We ran DFT-r2SCAN on O trapped at a vacancy in Zr in P63/mmc (O next to 5 Zr, including the vacancy's formation, O taken from O2 gas) (remark: not checked against measurements; a site further from the vacancy may bind it more) and found that its solution energy E_sol excluding zero-point energy is -3.73 eV and its zero-point-corrected energy of solution ΔE_sol is -3.71 eV.
When one He atom in amorphous SiBCN with 8 at.% H (Si28B24N54C8H10 model) (deepest energy well in a single cell, centered 3.08 Å from the closest atom of the undisturbed matrix, with a closest contact of 3.08 Å between He and H) is calculated with rev-vdW-DF2 on r²SCAN+rVV10 geometries (remark: not checked against measurements; the glass is a bond-switching model), the incorporation energy E_inc (free-gas reference, negative means bound) is -0.07 eV.
When Co replacing N (Co_N) in VN in P-6m2 is calculated with DFT-r2SCAN (remark: not checked against measurements), the defect formation energy of dissolved Co, chemical potentials set by bulk Co and N2 is 7.85 eV.
We ran DD-PBE0 on r²SCAN geometries on one excess Al atom in hydrogenated a-SiCN at 39 at.% H (charge state +3, EF at midgap, averaged over the lowest-energy site of each cell) (remark: not checked against measurements; the glass is a bond-switching model; the glass settled further in some cells) and found that its solution energy relative to an isolated Al atom is 0.89 eV.
We ran rev-vdW-DF2 on r²SCAN+rVV10 geometries on one triplet O2 molecule in F-doped silicon oxide (SiOF) with 7 at.% F (amorphous Si36F8O68 model) (deepest energy well in a single cell, centered 3.02 Å from the closest atom of the undisturbed matrix, with a closest contact of 2.91 Å between O and F) (remark: not checked against measurements; the glass is a bond-switching model; the search can miss sites where the gas takes an electron or reacts) and found that its incorporation energy E_inc (free-gas reference, negative means bound) is -0.27 eV.
When one Cl2 molecule in hybrid organosilica glass (SiCOH) with CH2 substituted for one in four bridging oxygens (simulation cell Si32C16O48H32) (deepest energy well in a single cell, centered 2.44 Å from the closest atom of the undisturbed matrix, with a closest contact of 2.62 Å between Cl and H) is calculated with PBE0-D3(BJ) on r²SCAN+rVV10 geometries (remark: not checked against measurements; the glass is a bond-switching model; for the intact gas, which may also react with the glass), the incorporation energy E_inc (free-gas reference, negative means bound) is -0.46 eV.
We ran rev-vdW-DF2 on r²SCAN+rVV10 geometries on one Ne atom in amorphous porous organosilicate (SiCOH) with a 2:3 molar ratio of methyl groups to silicon (Si27C18O45H54 structural model) (deepest energy well in a single cell, centered 2.82 Å from the closest atom of the undisturbed matrix, with a closest contact of 2.83 Å between Ne and H) (remark: not checked against measurements; the glass is a bond-switching model) and found that its incorporation energy E_inc (free-gas reference, negative means bound) is -0.08 eV.
When an La atom inserted into amorphous SiBCN containing 8% H (charge state +3, EF at midgap, averaged over the lowest-energy site of each cell) is calculated with PBEsol on r²SCAN geometries (remark: not checked against measurements; the glass is a bond-switching model; the guest binds to a flaw of the glass in some cells; the glass settled further in some cells), the solution energy with bulk lanthanum as the reference state is -1.93 eV and the solution energy relative to an isolated La atom is -6.67 eV.
We ran PBE0-D3(BJ) on r²SCAN+rVV10 geometries on one HCl molecule in glassy SiO2 of low density (deepest energy well in a single cell, centered 3.29 Å from the closest atom of the undisturbed matrix, with a closest contact of 2.01 Å between H and O) (remark: not checked against measurements; the glass is a bond-switching model) and found that its incorporation energy E_inc (free-gas reference, negative means bound) is -0.41 eV.
When one H2O molecule in amorphous HfO2 (at one cell's lowest site, centred 2.08 Å from the nearest atom of the undisturbed glass, closest contact H to O 1.43 Å) is calculated with rev-vdW-DF2 on r²SCAN+rVV10 geometries (remark: not checked against measurements; a learned potential made the glass; bonds of the glass change; for the intact gas, which may also react with the glass), the incorporation energy E_inc (free-gas reference, negative means bound) is -0.65 eV.
We ran DD-PBE0 on r²SCAN geometries on an additional rhodium atom in the amorphous Si3N4 matrix (charge state +3, EF at midgap, averaged over the lowest-energy site of each cell) (remark: not checked against measurements; a learned potential made the glass; charge or spin leaves the guest in some cells; an electronic state is unsure; the guest binds to a flaw of the glass in some cells) and found that its solution energy relative to an isolated Rh atom is 0.21 eV.
We ran PBE0-D3(BJ) on r²SCAN+rVV10 geometries on one He atom in amorphous phase of HfSiO4 (deepest energy well in a single cell, centered 2.7 Å from the closest atom of the undisturbed matrix, with a closest contact of 2.72 Å between He and O) (remark: not checked against measurements; a learned potential made the glass) and found that its incorporation energy E_inc (free-gas reference, negative means bound) is -0.03 eV.
We ran DFT-r2SCAN on an additional ruthenium atom in the amorphous Ta50Si20N30 matrix (initially placed in the largest voids and relaxed, averaged over sites) (remark: not checked against measurements; a learned potential made the glass) and found that its solution energy with bulk ruthenium as the reference state is -0.18 eV.
We ran PBEsol on r²SCAN geometries on Zn replacing Ta (Zn_Ta) in TaSi2 in P6_222 (rich limits from the elemental reference phases or the onset of spontaneous vacancy formation, neglecting secondary compound phases) (remark: not checked against measurements) and found that its E_sol(Zn), Ta-rich, μ_Zn = E_bulk(Zn) is 3.59 eV and its E_sol(Zn), Si-rich, μ_Zn = E_bulk(Zn) is 1.84 eV.
We ran PBEsol on r²SCAN geometries on interstitial Ni in TiC in Fm-3m (remark: not checked against measurements) and found that its impurity formation energy of Ni with μ_Ni = E_bulk(Ni) is 5.06 eV.
We ran RPBE on r²SCAN geometries on a Ru interstitial defect (Ru_i) in Ta2N in P-31m (remark: not checked against measurements; a lower, disordered structure isn't counted) and found that its impurity formation energy of Ru with μ_Ru = E_bulk(Ru) is 6.51 eV.
We ran RPBE on rescaled r²SCAN geometries on chlorine trapped by the aluminum vacancy in CuAl2 in I4/mcm (4 Al and 2 Cu around the Cl atom, energy to form the vacancy counted, Cl2 gas as the Cl source, removed Al placed in a pure Al reservoir) (remark: not checked against measurements) and found that its solution energy E_sol excluding zero-point energy is 1.23 eV and its dissolution energy with r2SCAN zero-point correction is 1.25 eV.
When one He atom in amorphous phase of ZrO2 (deepest energy well in a single cell, centered 2.2 Å from the closest atom of the undisturbed matrix, with a closest contact of 2.33 Å between He and O) is calculated with r²SCAN+rVV10 (remark: not checked against measurements; a learned potential made the glass), the incorporation energy E_inc (free-gas reference, negative means bound) is 0.33 eV and the zero-point correction to the dissolution energy is 0.06 eV.
When Cu replacing Si (Cu_Si) in Ti5Si3 in P6_3/mcm is calculated with RPBE on r²SCAN geometries (remark: not checked against measurements), the Cu impurity formation energy, referenced to bulk Cu and bulk Si is 2.05 eV.
When oxygen trapped by the silicon vacancy in Ni2Si in Pnma (1 Si and 4 Ni around the O atom, energy to form the vacancy counted, O2 gas as the O source, removed Si placed in a pure Si reservoir) is calculated with PBEsol on rescaled r²SCAN geometries (remark: not checked against measurements), the solution energy E_sol excluding zero-point energy is 1.74 eV and the dissolution energy with r2SCAN zero-point correction is 1.78 eV.
When an extra Tl atom in organosilicate glass (SiCOH), CH2 bridge fraction 25% (net charge 0, mean of per-cell minimum-energy sites) is calculated with DD-PBE0 on r²SCAN geometries (remark: not checked against measurements; the glass is a bond-switching model), the solution energy relative to an isolated Tl atom is -0.12 eV.
We ran PBEsol on r²SCAN geometries on Hf replacing Al (Hf_Al) in Al3Sc in Pm-3m (rich limits from the elemental reference phases or the onset of spontaneous vacancy formation, neglecting secondary compound phases) (remark: not checked against measurements) and found that its E_sol(Hf), Al-rich, μ_Hf = E_bulk(Hf) is 1.19 eV and its E_sol(Hf), Sc-rich, μ_Hf = E_bulk(Hf) is 0.56 eV.
We ran optB86b-vdW on r²SCAN geometries on a Ga interstitial defect (Ga_i) in TiSi2 in Fddd (remark: not checked against measurements; it pushes an atom of Si off its site) and found that its impurity formation energy of Ga with μ_Ga = E_bulk(Ga) is 2.72 eV.
We ran PBEsol on r²SCAN geometries on Fe replacing N (Fe_N) in TiN in Fm-3m (rich limits from the elemental reference phases or the onset of spontaneous vacancy formation, neglecting secondary compound phases) (remark: not checked against measurements) and found that its E_sol(Fe), Ti-rich, μ_Fe = E_bulk(Fe) is 3.83 eV and its E_sol(Fe), N-rich, μ_Fe = E_bulk(Fe) is 6.36 eV.